Q: What does DFT-PBE give for VMoN₂ (space group R3̄m) (remark: doubtful)?
A: The volumetric mass density is 7.670 g/cm^3, the average nearest-neighbour interatomic distance is 2.090 Å, the unit-cell edge length a is 2.941 Å, the c-axis lattice parameter is 15.17 Å and the average V-site bond length (6 nearest neighbors) is 2.063 Å.

Task: estimate the r2SCAN+rVV10 result for SCl₆ (space group Im3̄m).
Answer: volumetric mass density 2.293 g/cm^3, average nearest-neighbour interatomic distance 2.157 Å, unit-cell edge length a 7.078 Å and average S-site bond length (6 nearest neighbors) 2.157 Å

Q: What does DFT-PBEsol give for WCu (space group Pm3̄m)?
A: The volumetric mass density is 15.17 g/cm^3, the average nearest-neighbour interatomic distance is 2.601 Å, the unit-cell edge length a is 3.003 Å and the average Cu-site bond length (8 nearest neighbors) is 2.601 Å.

Task: estimate the DFT-PBEsol result for PtNiAs (space group P4/nmm).
Answer: volumetric mass density 12.99 g/cm^3, average nearest-neighbour interatomic distance 2.407 Å, unit-cell edge length a 3.738 Å, c-axis lattice parameter 6.016 Å and average Pt-site bond length (13 nearest neighbors) 2.873 Å

Task: estimate the DFT (LDA) result for SrFe₂PbO₆ (space group P4/mmm).
Answer: volumetric mass density 7.809 g/cm^3, average nearest-neighbour interatomic distance 2.035 Å, unit-cell edge length a 3.760 Å, c-axis lattice parameter 7.560 Å and average Pb-site bond length (12 nearest neighbors) 2.675 Å

Task: estimate the DFT-PBE result for Sc₂PbHfO₆ (space group Pmn2₁).
Answer: volumetric mass density 7.444 g/cm^3, average nearest-neighbour interatomic distance 2.128 Å, unit-cell edge length a 7.965 Å, cell parameter along the b axis 5.819 Å, c-axis lattice parameter 5.502 Å and average Hf-site bond length (6 nearest neighbors) 2.134 Å

Task: estimate the DFT-PBEsol result for SrYPd₄C₄ (space group F222).
Answer: volumetric mass density 7.532 g/cm^3, average nearest-neighbour interatomic distance 2.161 Å, unit-cell edge length a 6.649 Å, cell parameter along the b axis 9.217 Å, c-axis lattice parameter 9.358 Å and average Pd-site bond length (4 nearest neighbors) 2.130 Å

Task: estimate the DFT-PBEsol result for AgNiCu₂ (space group P4mm).
Answer: volumetric mass density 9.818 g/cm^3, average nearest-neighbour interatomic distance 2.500 Å, unit-cell edge length a 2.686 Å, c-axis lattice parameter 6.883 Å and average Ag-site bond length (12 nearest neighbors) 2.681 Å